Simulation summary

## ordered Hf0.5Zr0.5O2 [Pc], sulfur on the oxygen site, polar orthorhombic phase, Hf and Zr in alternate (001) planes, charge +3, spin 1/2, on the O site with 2 Hf and 1 Zr at a mean 2.11 Å, about C1 symmetry, nucleus: Zr with 7 O at 1.97 to 2.37 Å, 4.38 Å from the atom with the most spin
r2SCAN on HSE06 geometries results
remark: this charge is never the stable one; the isotropic part lacks core polarization; in a test radical the isotropic part was over 25% off the all-electron value
Zr-91 spin-dipolar hyperfine constant A_dip (A∥ = A_iso + 2A_dip): -4.93 MHz

## bare Si(100), with buckled dimers (p(2×2)), one impact of a neutral 25 eV Ne atom, incident along the normal, on a line that passes 1.79 Å from Si at the top and 0.84 Å from Si 1.4 Å below the top, slab at 0 K, depths below the host's highest atom, negative above it
r2SCAN molecular dynamics results
remark: one trajectory, not a mean
depth coordinate of the projectile at time 25.1 fs: 0.68 Å
depth coordinate of the projectile at time 28.5 fs: 0.99 Å
depth coordinate of the projectile at time 50.1 fs: 1.52 Å
depth coordinate of the projectile at time 87 fs: 1.18 Å
depth coordinate of the projectile at time 128.5 fs: 0.15 Å
depth coordinate of the projectile at time 167.9 fs: -1.58 Å

## non-crystalline Ga-Zn oxide of metal composition Ga:Zn = 1:1, O atom (bonded to 3 Ga at 1.87 to 1.89 Å), no defects, quench #6
r²SCAN results
remark: such values missed their lab check; a learned potential made the glass
¹⁷O quadrupole coupling constant (C_Q): 5.33 MHz
EFG asymmetry parameter η: 0.53

## O dangling bond (backed by one Si) with added OH near the interface of SiO2 on Si0.75Ge0.25(001) strained to Si, 5.4 Å from interface 1 on the amorphous SiO2 side
HISS results
remark: one site in one model; the site was built around H, so may be tight; a lower structure may be missing; not checked against measurements
E_b(OH) relative to the isolated OH radical, E_b > 0 if bound, E_F = E_V of Si0.75Ge0.25: 1.88 eV
energy to remove the bound OH as a free radical, with E_F at mid-gap of Si0.75Ge0.25: 1.29 eV
energy released on binding a free OH radical, E_F at the CBM of Si0.75Ge0.25: 0.70 eV

## a 6-layer stack of WSe2 in AbA BcB CaC BcB CaC BcB stacking, sites lettered from the bottom, anions in capitals
LDA results
remark: not checked against measurements
lattice constant a (taken from the isolated layer and kept fixed): 3.252 Å
out-of-plane potential difference (top minus bottom, in vacuum): -65.9 mV
out-of-plane polarization P_2D (positive upward): -0.583 pC/m

## monoclinic HfO2 [P21/c], Ca on Hf's site next to interstitial H, net spin 1 μB at charge +2 and 0 μB at charge +1
HSE06 results
remark: the same atoms are lower as another defect; the host itself traps this carrier about as well
charge-state transition level (+/2+) referenced to the VBM: 0.26 eV
charge-state transition level (+/2+) under the CBM: 5.46 eV

## pristine monoclinic WO3(001) slab after swapping 3.7 O atoms per nm² for 2 Cl atoms each, removal of one surface atom as WO2Cl2(g), 1.08 nm² slab cell
r2SCAN+rVV10 results
remark: not checked against measurements; an upper bound
energy of removal at the most favourable site found, using surface ligands where any are needed: 3.94 eV

## COOH* → CO2* + H* on Al/Ru-terminated RuAl(110)
harmonic transition-state theory on optB88-vdW//rev-vdW-DF2 results
remark: the same calculation in rev-vdW-DF2 missed its lab check on barriers
200 °C forward rate constant, log10(k/s⁻¹): 4.7
300 °C forward rate constant, log10(k/s⁻¹): 6.2
400 °C forward rate constant, log10(k/s⁻¹): 7.3
log10 of the reverse rate constant in s⁻¹ at 300 °C, per site at unit coverages: 2.2

## α-cristobalite SiO2(101) with 4.9 single silanols per nm², band of the O-H stretch of weakly hydrogen-bonded OH bonded to Si (3 modes per cell) at the reacting site after the step O-SiMe3* + Si2Cl6 → O-Si(SiCl3)Cl2* + SiMe3Cl (earlier: SiMe3(NMe2) binds at O-H and loses NMe2 as HNMe2; SiCl3 = trichlorosilyl), 1.6 nm² cell
PBEsol results
remark: not checked against measurements; the product may have lower forms
infrared intensity I_⊥ (per cell, field perpendicular to the surface plane): 120 km/mol

## amorphous Ga-Zn oxide (Ga:Zn = 5:1), O atom (bonded to 3 Ga; 3.62 Å from the defect) at an O vacancy (charge 0; the missing O was bonded to 2 Ga and 1 Zn; nearest metals Ga at 1.3 Å, Zn at 1.8 Å, Ga at 2.4 Å, Ga at 2.9 Å and Zn at 3.5 Å)
r²SCAN results
remark: not checked against measurements; a learned potential made the glass; with the core hole its sign may differ
initial-state ΔBE(O 1s) vs. the O mean in the defect-free film: -0.33 eV
initial-state oxygen 1s core-electron binding energy minus that of the same atom without the defect: 0.00 eV

## β-Si3N4(0001) with surface densities of 6.0 nm⁻² for NH2 and 6.0 nm⁻² for NH, band of the bend of CH bonded to two C and Ru (mixed with the C-C stretch of CH2 bonded to two C; the 7th highest in wavenumber of 7 such; 3 modes per cell) at the reacting site after the step Ru(chd)(CO)3 → Ru(chd)(CO)2* + CO (chd = 1,3-cyclohexadiene), 1.5 nm² per periodic cell
PBEsol results
remark: such values missed their lab check in r2SCAN+rVV10; the product may have lower forms
harmonic vibrational frequency (intensity-weighted average): 836 cm-1

## non-crystalline In-Ga oxide of metal composition In:Ga = 3:1, In atom (bonded to 4 O; to 5 O without the defect; 4.00 Å from the defect) at interstitial H (charge -1; as a hydroxyl; nearest metals In at 2.6 Å, In at 2.6 Å, In at 2.9 Å, In at 3.2 Å and In at 3.5 Å)
r²SCAN results
remark: not checked against measurements; a learned potential made the glass; metals trap two of the electrons, and in HSE06 such forms are almost never as stable as charge +1; without the cell's charged background, about 0.2 eV higher per unit of positive charge; with the core hole its sign may differ
initial-state ΔBE(In 1s) vs. the In mean in the defect-free film: 0.60 eV
initial-state indium 1s core-electron binding energy minus that of the same atom without the defect: 0.34 eV

## amorphous In-Ga-Zn-O (In:Ga:Zn = 2:1:2), In atom (bonded to 6 O at 2.10 to 2.50 Å), no defects, quench #7
r²SCAN results
remark: such values missed their lab check, which had only other elements; a learned potential made the glass; the sign means little, as η is near 1
¹¹⁵In NMR quadrupolar coupling parameter C_Q: 145 MHz
EFG asymmetry parameter η: 0.96

## wurtzite AlN [P63mc], Be on Al's site next to interstitial H, charge -1, spin 1/2, about Cs symmetry, nucleus: Al with 4 N at 1.87 to 1.90 Å, 4.0 Å from the atom with the most spin
r2SCAN on HSE06 geometries results
remark: this charge is never the stable one
aluminum-27 nuclear quadrupole coupling eQV_zz/h: 2.03 MHz
atomic spin population (Voronoi partitioning): 0.010 electrons

## monoclinic O2Zr, carbon on the oxygen site, at the O site with 3 Zr neighbors (average distance 2.09 Å), spin moment 2 μB in the +2 charge state and 1 μB in the +1 charge state, with the +2 charge state in a metastable structure
r²SCAN results
remark: one charge is never the lowest (negative U); such barriers missed their lab check, and real ones can be far lower
classical electron capture barrier at charge +2 from the configuration coordinate diagram: 0.54 eV
non-radiative electron-capture barrier by Marcus theory, starting from charge state +2: 0.44 eV

## fully strained Si0.5Ge0.5 on Si(001), Ge atom (bonded to 2 Si at 2.39 to 2.69 Å and 2 Ge at 2.45 to 2.52 Å; 2.1 Å from the defect's centre; 6.6 Å into the Si0.5Ge0.5 from the interface) at a Ge vacancy (charge -2; 7.8 Å into the Si0.5Ge0.5 from the interface) in a stack
r2SCAN ΔSCF on HSE06 geometries results
remark: atoms' shifts narrowly missed their lab check; one small model of the interface
Ge 2p BE shift vs. the same atom without the defect: -0.89 eV